Simulation summary

Compound & Space group & Method & Result \\
\hline
Ca$_{2}$Pd$_{2}$Ag$_{3}$ & C2/m & r2SCAN & shear modulus 23.1 GPa; Young's modulus 62.4 GPa; Poisson ratio 0.35; density 7.06 g/cm³; hydrostatic bulk modulus 70.6 GPa; universal anisotropy index 1.3 \\
Ta$_{5}$V$_{5}$Si$_{6}$ & Amm2 & r2SCAN & mean Bader charge (Ta) 0.80 e; mean Bader charge (V) 0.82 e; mean Bader charge (Si) -1.35 e \\
La4CSeS2 & P2/m & r2SCAN+rVV10 & states at the Fermi level 0.33 per eV per atom \\
LaZrSbO6 & P312 & r2SCAN & electron effective mass 0.63 electron masses \\
ErMoO4F & P21/c & r2SCAN & distance to the next valence band 0.02 eV \\
Pb$_{2}$ScInS$_{5}$ & Cmc2$_{1}$ & r2SCAN & field gradient Vzz (Sc) -0.81 ×10²¹ V/m²; field gradient's asymmetry (Sc) 0.17; quadrupole coupling size (Sc) 4.29 MHz; highest NQR line (Sc) 0.916 MHz; field gradient Vzz (In) -9.84 ×10²¹ V/m²; field gradient's asymmetry (In) 0.85 \\
Fe3(AsO4)2(O2)4 & P1 & r2SCAN+U & other spins edge below the valence band top 0.03 eV; other spins edge above the conduction band bottom 0.11 eV \\
CaY$_{3}$Rh$_{4}$ & P4/mmm & r2SCAN & interband ε2 (3 eV) 8.3; interband ε2 (5 eV) 9.2 \\
La$_{3}$AcZr$_{4}$O$_{14}$ & R$\bar{3}$m & r2SCAN shifted to the HSE06 gap & onset of direct absorption at 1 per μm 5.89 eV; calculated onset above band gap 0.24 eV; onset of direct absorption at 10 per μm 6.39 eV; direct absorption at 589 nm 0.00 per μm; efficiency of an ideal solar cell 0.5 μm thick by direct absorption 0.0 % \\
Ti$_{3}$VRu$_{4}$ & Pmmm & r2SCAN & nearest neighbours (Ti–Ru) 2.61 Å; nearest neighbours (V–Ru) 2.62 Å \\
Li$_{2}$MoOF$_{5}$ & Cm & r2SCAN+U & hole mass (at 9° from [101]) 12 m_e; hole mass (along b) 12 m_e; hole mass (at 5° from [10−1]) 35 m_e \\
YAuS$_{2}$ & Pnma & r2SCAN shifted to the HSE06 gap & refractive index at 589 nm (along a) 2.66; refractive index at 589 nm (along b) 2.48; refractive index at 589 nm (along c) 2.86 \\